DFT results

Within rev-vdW-DF2, an ultrathin sheet of Al2Si2P3Br3 (P31m, no. 157) (layer number N = 1) (remark: doubtful) is found to have an EA of 3.92 eV.

The (100) surface of Al5P2As3 (C2) (17.7 Å film) was studied in HSE06, where its EA equals 4.42 eV.

Within HSE06, the (010) surface of In2Al2PSb3 (Cm) (8.7 Å film) is found to have an EA of 3.80 eV.

Within PBEsol, the (11-20) surface of KOsF6 (R-3) (11.3 Å film) is found to have an EA of 6.10 eV.